C2 Fe1 Li1 O6 (R32), ε_[0001] = -1.5%, uniaxial / PBE / net moment: 0.50 μB per atom
Ag2 F6 V1 (P$\bar{3}$m1) / PBE+D3(BJ) / net moment: 0.11 μB per atom
Mn2Fe3 (Fmmm), +2.4% uniaxial strain along [010], other dimensions held / PBEsol / net moment: 1.63 μB per atom
C1 Mn3 Sn1 (Pm$\bar{3}$m), (111) plane strained biaxially by +2.4% / WC / net moment: 0.63 μB per atom [experiment: unstrained C1 Mn3 Sn1 (perovskite, Pm-3m): saturation moment per atom = 0.42 μB (ferromagnetic, per Mn atom)]
Ba2 Cu1 O6 Te1 (I4/mmm) / PBEsol / net moment: 0.09 μB per atom
L12 PdFe3 (Pm-3m) / r2SCAN+rVV10 / net moment: 2.30 μB per atom
S2 V1, two-dimensional crystal, both in-plane lattice constants changed by +2.4% / LDA (remark: doubtful) / net moment: 0.00 μB per atom
LiCr2F7 (C2/c) / PBE+U / net moment: 0.60 μB per atom
hexagonal Gd2O2S (P-3m1) / r2SCAN / net moment: 2.80 μB per atom
L12 Ni$_3$Pt (Pm$\bar{3}$m) / r2SCAN / net moment: 0.67 μB per atom [experiment: saturation moment per atom = 0.415 μB (Cu3Au type, 0 K, ordered state)]
Mn1 Se2 (Pnma) / PBEsol / net moment: 0.00 μB per atom [experiment: Mn1 Se2 (P-3m1): saturation moment per atom = 1.3 μB (monolayer, film, approximate, MBE-grown on GaSe-seeded GaAs)]
Cd1 Ni2 Sr2 (C2/c) / PBE / net moment: 0.00 μB per atom
CrSe2 (Pa-3) / LDA (VWN) / net moment: 0.71 μB per atom
CrMnSi2 (P21), +2% uniaxial strain along [010] / PBE / net moment: 0.54 μB per atom
Fe1 Li1 O2 (P6$_3$mc), (0001) plane strained biaxially by +0.75% / PBE (remark: not the ground state) / net moment: 1.19 μB per atom
C5 Si4 V1 (P3m1) / PBE / net moment: 0.08 μB per atom
Mo1 Re1 S1 Se3 (P3m1) / PBE / net moment: 0.08 μB per atom
schafarzikite-type NiSb$_2$O$_4$ / r2SCAN / net moment: 0.00 μB per atom
FePt (Pm-3m) / PBE (remark: not the ground state) / net moment: 1.73 μB per atom [experiment: FePt (L1_0, P4/mmm): saturation moment per atom = 1.7 μB (approximate value, magnetometry)]
LiFe6Ge4 (R-3m), +1.5% biaxial strain in the (0001) plane / PBEsol / net moment: 0.89 μB per atom
K2Na4MnO5 (Cmcm) / r2SCAN / net moment: 0.25 μB per atom
Mn2Co3Ni3 (P-4m2), -1% uniaxial strain along [001] / PBE (remark: doubtful) / net moment: 1.26 μB per atom
Fe7 Ni1 (C2/m) / LDA (VWN) / net moment: 2.16 μB per atom
Rb4CdNi3F12 (R-3m) / PBE+U / net moment: 0.30 μB per atom
B2 Co3 Lu1 (P6/mmm), with the lattice vectors of ScCo$_3$B$_2$ / PBE / net moment: 0.00 μB per atom
AuCo2Sn (P-6m2), spins ferromagnetic / PBE / net moment: 0.59 μB per atom
C1b MnPtSn, (111) plane strained biaxially by -2% / PBE / net moment: 1.16 μB per atom [experiment: unstrained MnPtSn (F-43m): saturation moment per atom = 1.17 μB (ground state)]
Gd1 Pt1 Sn3 (Pm$\bar{3}$m) / PBE+U / net moment: 1.46 μB per atom
Hf1 O8 V3 (P$\bar{4}$m2) / PBE / net moment: 0.25 μB per atom
Gd1 Na1 O6 Ti2 (I$\bar{4}$2m) / PBEsol / net moment: 0.70 μB per atom
Ag2 Ni3 O8 Sb1 (R$\bar{3}$m) / PBE+U / net moment: 0.21 μB per atom
Co2 Ir1 (P$\bar{3}$m1), ε_[0001] = -2.4%, uniaxial / PBEsol (remark: not the ground state) / net moment: 1.08 μB per atom